First-principles data

[PBEsol on r²SCAN+rVV10 geometries] wurtzite Al0.67Sc0.33N(0001) film sandwiched between two Pt(111) electrodes under short-circuit boundary conditions, 8 cation planes thick, ordered alloy with zigzag chains of the rarer cation, fcc Pt strained to fit the film, single domain, with 1/3 O added for each outermost cation at its top interface, polarized toward the top interface (remark: the same calculation in HSE06 missed its lab check; an interface reacted): electron injection barrier at the electrode from which the polarization points away = 1.35 eV, Φn (P pointing toward the interface) = 0.72 eV, hole barrier height for polarization directed away from the interface = 1.21 eV, p-type Schottky barrier with polarisation pointing towards the interface = 1.85 eV
[r²SCAN ΔSCF on r²SCAN+rVV10 geometries] Ti(0001) (clean surface), Cl atom (in Cl2Hf; bonded to Hf, and to 2 Ti of the surface; one of 2 alike) of reacted HfCl4 (split into Cl2Hf (on Ti) and 2 × Cl (on Ti)), coverage 0.84 per nm² (remark: not checked against measurements; other products may be lower): Cl 2p3/2 BE shift (after adding the work function of the surface without adsorbates, reference: Cl attached to Hf in HfCl4 vapor) = -1.81 eV, Cl 2p3/2 BE shift, initial-state part (adsorbate-free surface WF added, reference: Cl bonded to Hf in gas-phase HfCl4) = 0.93 eV, electronic relaxation part of the work-function-corrected chlorine 2p3/2 XPS shift vs. Cl attached to Hf in HfCl4 vapour (Φ of the adsorbate-free surface added) = -2.74 eV